Simulation summary

## a-InGaZnO4 at a low density of 5.24 g/cm³, Zn atom (bonded to 4 O at 1.90 to 2.08 Å), quenched, defect-free, sample ID 7
r2SCAN with semicore states results
remark: such values missed their lab check; a learned potential made the glass; the sign means little, as η is near 1
quadrupole coupling C_Q of ⁶⁷Zn: -20.2 MHz

## amorphous gallium zinc oxide with an atomic Ga:Zn ratio of 1:2, Zn atom (bonded to 5 O at 1.94 to 2.15 Å), quenched, defect-free, sample ID 2
LAK on r2SCAN geometries results
remark: such values missed their lab check; a learned potential made the glass
quadrupole coupling C_Q of ⁶⁷Zn: -16.0 MHz

## In-Ga-Zn oxide (amorphous, 2:1:2 metal atomic ratio), Zn atom (bonded to 4 O; to 5 O without the defect; 2.94 Å from the defect) at interstitial H (charge -1; as H on metal; nearest metals Ga at 1.6 Å, Ga at 2.1 Å, Zn at 2.9 Å, Ga at 3.2 Å and Ga at 3.2 Å)
DFT-r2SCAN results
remark: such values missed their lab check; a learned potential made the glass; usually not the lowest form at this charge
quadrupole coupling C_Q of ⁶⁷Zn: 14.2 MHz
field-gradient asymmetry η: 0.78

## In-Ga-Zn oxide (amorphous, 5:1:3 metal atomic ratio), Zn atom (bonded to 5 O; 3.55 Å from the defect) at an O vacancy holding one H (charge -1; as H on metal; the missing O was bonded to 3 In and 1 Zn; nearest metals In at 1.9 Å, Zn at 2.3 Å, In at 2.3 Å, In at 2.5 Å and In at 3.7 Å)
DFT-r2SCAN results
remark: such values missed their lab check; a learned potential made the glass; it may ionize in a larger cell; metals trap two of the electrons, and in HSE06 such forms are almost never as stable as charge +1
quadrupole coupling C_Q of ⁶⁷Zn: 11.9 MHz
field-gradient asymmetry η: 0.28

## amorphous indium zinc oxide with an atomic In:Zn ratio of 1:2, Zn atom (bonded to 4 O; to 5 O without the defect; 3.96 Å from the defect) at an O vacancy holding one H (charge +1; as H on metal; the missing O was bonded to 1 In and 3 Zn; nearest metals Zn at 1.6 Å, Zn at 2.3 Å, In at 2.3 Å, Zn at 2.9 Å and Zn at 3.6 Å)
LAK on r2SCAN geometries results
remark: such values missed their lab check; a learned potential made the glass; includes a lasting rearrangement of the glass
quadrupole coupling C_Q of ⁶⁷Zn: 17.0 MHz

## In-Ga-Zn oxide (amorphous, 1:1:4 metal atomic ratio), Zn atom (bonded to 4 O; 3.69 Å from the defect) at interstitial H (charge -1; as a hydroxyl; nearest metals Zn at 2.3 Å, In at 2.6 Å, Ga at 2.7 Å, In at 2.8 Å and Ga at 2.8 Å)
DFT-r2SCAN results
remark: such values missed their lab check; a learned potential made the glass; it may ionize in a larger cell; metals trap two of the electrons, and in HSE06 such forms are almost never as stable as charge +1
quadrupole coupling C_Q of ⁶⁷Zn: 23.5 MHz
field-gradient asymmetry η: 0.48

## In-Ga-Zn oxide (amorphous, 1:1:2 metal atomic ratio), Zn atom (bonded to 4 O at 1.84 to 2.26 Å), quenched, defect-free, sample ID 2
DFT-r2SCAN results
remark: such values missed their lab check; a learned potential made the glass
quadrupole coupling C_Q of ⁶⁷Zn: -40.1 MHz
field-gradient asymmetry η: 0.84

## In-Ga-Zn oxide (amorphous, 5:1:6 metal atomic ratio), Zn atom (bonded to 5 O; 3.85 Å from the defect) at an O vacancy (charge +2; the missing O was bonded to 2 In and 1 Ga; nearest metals In at 2.2 Å, Ga at 2.5 Å, Zn at 3.2 Å, Zn at 3.3 Å and In at 3.3 Å)
DFT-r2SCAN results
remark: such values missed their lab check; a learned potential made the glass; includes a lasting rearrangement of the glass
quadrupole coupling C_Q of ⁶⁷Zn: 16.5 MHz
field-gradient asymmetry η: 0.59

## amorphous indium zinc oxide with an atomic In:Zn ratio of 1:5, Zn atom (bonded to 4 O; 3.83 Å from the defect) at interstitial H (charge -1; as H on metal; nearest metals Zn at 1.6 Å, Zn at 1.7 Å, Zn at 2.7 Å, Zn at 2.7 Å and Zn at 2.8 Å)
HSE06 on r2SCAN geometries results
remark: such values missed their lab check; a learned potential made the glass; usually not the lowest form at this charge
quadrupole coupling C_Q of ⁶⁷Zn: 19.7 MHz

## In-Ga-Zn oxide (amorphous, 1:3:6 metal atomic ratio), Zn atom (bonded to 4 O; 3.72 Å from the defect) at interstitial H (charge -1; as a hydroxyl; nearest metals Zn at 2.4 Å, Zn at 2.4 Å, Zn at 2.6 Å, Ga at 2.7 Å and Ga at 2.8 Å)
LAK on r2SCAN geometries results
remark: such values missed their lab check; a learned potential made the glass; metals trap two of the electrons, and in HSE06 such forms are almost never as stable as charge +1; includes a lasting rearrangement of the glass
quadrupole coupling C_Q of ⁶⁷Zn: 33.3 MHz

## amorphous In-Ga-Zn oxide (In:Ga:Zn = 3:1:2), Zn atom (bonded to 4 O at 1.90 to 2.03 Å), defect-free, quenched sample 1
LAK on r2SCAN geometries results
remark: such values missed their lab check; a learned potential made the glass
quadrupole coupling C_Q of ⁶⁷Zn: 35.7 MHz

## In-Ga-Zn oxide (amorphous, 3:2:1 metal atomic ratio), Zn atom (bonded to 4 O and 1 H; to 5 O without the defect; 2.03 Å from the defect) at an O vacancy holding two H (charge 0; as two H on metals; the missing O was bonded to 2 In and 1 Zn; nearest metals In at 2.0 Å, Zn at 2.3 Å, In at 2.4 Å, Ga at 2.8 Å and Ga at 3.4 Å)
HSE06 on r2SCAN geometries results
remark: such values missed their lab check; a learned potential made the glass
quadrupole coupling C_Q of ⁶⁷Zn: 24.2 MHz

## amorphous gallium zinc oxide with an atomic Ga:Zn ratio of 2:1, Zn atom (bonded to 4 O; to 5 O without the defect; 3.13 Å from the defect) at an O vacancy holding one H (charge -1; as H on metal; the missing O was bonded to 2 Ga and 2 Zn; nearest metals Ga at 1.1 Å, Ga at 1.7 Å, Zn at 2.5 Å, Ga at 3.2 Å and Zn at 3.4 Å)
HSE06 on r2SCAN geometries results
remark: such values missed their lab check; a learned potential made the glass; metals trap two of the electrons, and in HSE06 such forms are almost never as stable as charge +1; includes a lasting rearrangement of the glass
quadrupole coupling C_Q of ⁶⁷Zn: -13.0 MHz

## amorphous Ga-Zn oxide (Ga:Zn = 1:1), Zn atom (bonded to 5 O; 2.44 Å from the defect) at interstitial H (charge +1; as a hydroxyl; nearest metals Ga at 2.2 Å, Zn at 2.4 Å, Zn at 2.5 Å, Zn at 2.6 Å and Ga at 2.7 Å)
LAK on r2SCAN geometries results
remark: such values missed their lab check; a learned potential made the glass
quadrupole coupling C_Q of ⁶⁷Zn: 12.7 MHz

## amorphous In-Zn oxide (In:Zn = 1:3), Zn atom (bonded to 4 O; 3.64 Å from the defect) at an O vacancy (charge 0; the missing O was bonded to 2 In and 2 Zn; nearest metals In at 1.4 Å, Zn at 2.1 Å, In at 2.7 Å, Zn at 3.2 Å and Zn at 3.3 Å)
LAK on r2SCAN geometries results
remark: such values missed their lab check; a learned potential made the glass; includes a lasting rearrangement of the glass
quadrupole coupling C_Q of ⁶⁷Zn: -25.1 MHz

## In-Ga-Zn oxide (amorphous, 2:3:1 metal atomic ratio), Zn atom (bonded to 4 O at 1.92 to 2.06 Å), quenched, defect-free, sample ID 1
HSE06 on r2SCAN geometries results
remark: such values missed their lab check; a learned potential made the glass
quadrupole coupling C_Q of ⁶⁷Zn: -19.0 MHz